Computed values

B3LYP-D4/C-PCM gives the intermediate in the aqueous oxidation of the Ge-Ge bond of GeH2(OH)-GeH3 (a cluster model of germanium) by ClO⁻ (3 further explicit waters, etchant at 1 mol/L, multistep oxidation; at this point: adduct) a Ge-Ge bond distance (bond to the leaving group) of 2.443 Å.

B3LYP-D4/C-PCM gives the transition state in the aqueous oxidation of the Ge-Ge bond of GeH2(GeH3)-GeH3 (a cluster model of germanium) by H2O2 (3 further explicit waters, etchant at 1 mol/L, one-step oxidation; at this point: 2 Ge-O bonds form, Ge-Ge breaks and O-O breaks) a Ge-Ge bond distance (bond to the leaving group) of 2.535 Å, an unsigned wavenumber of the imaginary mode of 500 cm⁻¹, a d(Ge–O) of the forming bond of 2.591 Å and a ∠(forming bond, bond to LG) of 50 degrees.

B3LYP-D4/C-PCM predicts that the second intermediate in the aqueous cleavage of the Ge-Ge bond of GeH3-GeH3 (a cluster model of germanium) by F⁻ with NH4⁺ (3 further explicit waters, etchant at 1 mol/L, its parts already together, direct path with no adduct; at this point: with the bond broken and a new group on the center) has a Ge-Ge bond distance (bond to the leaving group) of 4.456 Å.

B3LYP-D4/C-PCM predicts that the second transition state in the aqueous cleavage of the Ge-Ge bond of Ge(SiH3)2(OH)-GeH3 (a cluster model of SiGe) by HF2⁻ (3 further explicit waters, etchant at 1 mol/L, direct path with no adduct; at this point: H transfer) has a Ge-Ge bond distance (bond to the leaving group) of 3.989 Å and an unsigned wavenumber of the imaginary mode of 986 cm⁻¹.

B3LYP-D4/C-PCM gives the intermediate in the aqueous cleavage of the Ge-Ge bond of Ge(OGeH3)(GeH3)2-GeH3 (a cluster model of germanium under its native oxide) by HF2⁻ (3 further explicit waters, etchant at 1 mol/L, direct path with no adduct; at this point: with the bond broken and a new group on the center) a Ge-Ge bond distance (bond to the leaving group) of 3.886 Å, a Ge-F bond length (entering group) of 1.859 Å and an entering group–reaction centre–leaving group bond angle of 170 degrees.

B3LYP-D4/C-PCM gives the first intermediate in the aqueous cleavage of the Ge-Ge bond of Ge(GeH3)(OH)2-GeH3 (a cluster model of germanium) by F⁻ (no further explicit waters, etchant at 1 mol/L, associative path; at this point: adduct) a Ge-Ge bond distance (bond to the leaving group) of 2.444 Å, a Ge-F bond length (entering group) of 2.090 Å and an entering group–reaction centre–leaving group bond angle of 85 degrees.